Within r²SCAN ΔSCF on HSE06 geometries, a Si atom (bonded to 1 H at 1.83 Å and 4 C at 1.89 to 1.94 Å; bonded to the added H; 3.8 Å into the 4H-SiC from the interface) at interstitial H (charge -1; 3.7 Å into the 4H-SiC from the interface) in a stack of nitrided SiO2 on 4H-SiC(11-20) (remark: atoms' shifts narrowly missed their lab check; one small model of the interface; the frozen core made Si's shifts 12% too large in test molecules) is found to have a Si 2p XPS chemical shift from the mean binding energy in the defect-free 4H-SiC interior of -0.56 eV. Within HSE06 ΔSCF, a Si atom (bonded to 2 O at 1.61 to 1.62 Å, 1 N at 1.70 Å and 1 Si at 2.33 Å; bonded to the added N; 1.3 Å into the amorphous SiO2 from the interface) at a Si dangling bond (backed by two O and one Si) with added NH2 (charge 0; 1.7 Å into the amorphous SiO2 from the interface) in a stack of SiO2 on Si(110) (remark: atoms' shifts narrowly missed their lab check; one small model of the interface; the frozen core made Si's shifts 12% too large in test molecules) is found to have a Si 2p core-level shift relative to the same atom in the defect-free structure of 0.11 eV.